NbTaGe in I4/mmm by PET-OMat-S (machine-learned potential) -> incompressibility 167 GPa
MgZnIn4O8 in Amm2 by MACE-MPA-0+D3(BJ) (machine-learned potential) -> formation energy per atom -1.82 eV/atom
LiHfPd2 in Fm-3m, No. 225 by SevenNet-0 (machine-learned potential) -> formation energy per atom -0.61 eV/atom
TlAlF6 in R-3, No. 148 by DFT-HSE06 -> volume per atom 13.6 Å^3/atom
ZnMg5Se4Te2 in P3m1 by DFT-PBEsol -> directionally averaged hole effective mass (harmonic mean) 0.487 m_0
ScPb2TaO6 in P4/mbm, No. 127, -1% [100] uniaxial strain by DFT-PBEsol -> volume per atom 13.2 Å^3/atom
Hf3Ni in I4/mmm by DFT (LDA) (remark: doubtful: it includes the strain energy of another functional's geometry) -> formation energy per atom 0.01 eV/atom
K2CdGeO4 in I-4, No. 82 by DFT-PBEsol -> single-crystal elastic constant C33 42.73 GPa, single-crystal elastic constant C44 26.37 GPa, Poisson's ratio from the Hill-averaged bulk and shear moduli 0.363, longitudinal sound velocity vl (polycrystalline) 4.145 km s⁻¹, polycrystalline transverse sound velocity 1.922 km s⁻¹, Debye temperature from elastic constants 252.5 K
CrFe5Tl2 in I4/mmm, No. 139 by PET-OMat-S (machine-learned potential) -> volume per atom 14.8 Å^3/atom
Sc3CoAg2 in P4/mmm, +2.25% biaxial strain in the (001) plane by DFT-PBEsol -> avg. in-plane stress (+ = tension) 2.107 GPa
C6H3Cl3 in C2/c, No. 15, biaxial ε∥ = -2.4%, (001) plane by rVV10 -> directionally averaged hole effective mass (harmonic mean) 1.765 m_0, strain energy per atom 1.404 meV/atom, avg. in-plane stress (+ = tension) -0.691 GPa
C6H6Cl6FeO9Ru2 in P-1, No. 2 by DFT-r2SCAN -> largest single-site spin moment (m_max) 3.504 μB
Hf2TaZrS8 in P3m1, No. 156 by rVV10 -> single-crystal elastic constant C33 46.01 GPa, single-crystal elastic constant C44 11.17 GPa, Poisson's ratio from the Hill-averaged bulk and shear moduli 0.238
C2H6N10S2 in P-1 by HSEsol (remark: doubtful) -> directionally averaged hole effective mass (harmonic mean) 1.499 m_0
β-gallium(II) sulfide in P63/mmc, No. 194, +4.5% shear deformation between [11-20] and [1-100] by HSE06+D3 -> calculated minimum direct band gap 2.783 eV, directionally averaged hole effective mass (harmonic mean) 0.543 m_0, strain energy per atom 6.180 meV/atom, shear stress τ 2.006 GPa; vs lab value: unstrained GaS (hexagonal layered, P63/mmc): smallest direct gap = 3.1 eV
WMo2TiSe8 in P3m1, No. 156 by BEEF-vdW -> volume per atom 22.8 Å^3/atom
CaZn2O3 in P3m1, No. 156 by DFT-r2SCAN -> volume per atom 13.6 Å^3/atom
SnVS2Se2 in P-6m2 by r²SCAN+rVV10 (remark: doubtful: it includes the strain energy of another functional's geometry) -> formation energy per atom -0.46 eV/atom
PdAuAg2 in P-3m1, No. 164 by DFT-HSE06 -> calculated Eg 0.00 eV
HfFeCd4 in F-43m, No. 216 by BLYP (remark: not the ground state) -> near-Fermi-level density of states (DOS, window half-width ≈ 0.2 eV) 0.666 states/eV per atom, spin polarization near the Fermi level 13.43 %, largest single-site spin moment (m_max) 2.422 μB
CuAgHgSiSe2Te2 in C2, No. 5 by DFT-r2SCAN -> calculated Eg 0.17 eV
MoSeTe, freestanding sheet by HSE06@PBE -> calculated Eg 1.69 eV
Cs2K2Mg4Sb3As in I4mm, No. 107 by DFT-HSE06 -> single-crystal elastic constant C13 10.97 GPa, single-crystal elastic constant C33 19.37 GPa, single-crystal elastic constant C44 8.04 GPa, Poisson's ratio from the Hill-averaged bulk and shear moduli 0.229, longitudinal sound velocity vl (polycrystalline) 3.102 km s⁻¹, polycrystalline transverse sound velocity 1.840 km s⁻¹
AlGa3P2As2 in Cm, No. 8, under 1 GPa by GLLB-SC (remark: doubtful: the result may have an error that comes from the set-up or the analysis) -> calculated Eg 2.13 eV